First-principles data

formula  symmetry  case  method  remark  result
La3Au2Si4  C2/m  -  GGA-PBEsol  -  density of states N(E) averaged over approximately EF ± 0.2 eV 0.489 states/eV per atom
Ta2Pd3 (110)  I4/mmm, No. 139  4.0 Å slab  HSE  -  density of states N(E) averaged over approximately EF ± 0.2 eV 0.727 states/eV per atom
Fe8Al3 (10-11)  R-3m, No. 166  3.4 Å slab  PBEsol+SOC  -  density of states N(E) averaged over approximately EF ± 0.2 eV 0.953 states/eV per atom; largest atomic spin magnetic moment 2.663 μ_B; maximum absolute m_orb over all atomic sites 0.069 μ_B
Mg6AuBi2  P-62m  (10-10) surface, 6.6 Å film  HSE  doubtful  density of states N(E) averaged over approximately EF ± 0.2 eV 0.168 states/eV per atom
Ru2Co2CuAl5  P4/mmm  (110) surface, 8.4 Å film  r²SCAN+rVV10  -  density of states N(E) averaged over approximately EF ± 0.2 eV 0.579 states/eV per atom
W6Ag  C2/m  -  r²SCAN  -  density of states N(E) averaged over approximately EF ± 0.2 eV 0.489 states/eV per atom
Sc2Rh4ZnSn  R-3m, No. 166  -  vdW-DF  -  density of states N(E) averaged over approximately EF ± 0.2 eV 0.222 states/eV per atom
HfCo2Al5 (100)  I4/mmm, No. 139  9.8 Å slab  HSE  -  density of states N(E) averaged over approximately EF ± 0.2 eV 0.406 states/eV per atom
Sc2MnFeCGe2 (010)  Cm, No. 8  5.5 Å slab  HSE  -  density of states N(E) averaged over approximately EF ± 0.2 eV 0.342 states/eV per atom; spin polarization near EF 36.72 %; largest atomic spin magnetic moment 3.000 μ_B
Nb2Co  I4/mcm, No. 140  -  GGA-PBEsol  -  density of states N(E) averaged over approximately EF ± 0.2 eV 0.893 states/eV per atom
Ag3Ga2 (0001)  R-3, No. 148  10.7 Å slab  DFT-LDA  -  density of states N(E) averaged over approximately EF ± 0.2 eV 0.287 states/eV per atom
Hf3NbCN2  Imm2  (010) surface, 6.8 Å film  r²SCAN+SOC  -  density of states N(E) averaged over approximately EF ± 0.2 eV 0.375 states/eV per atom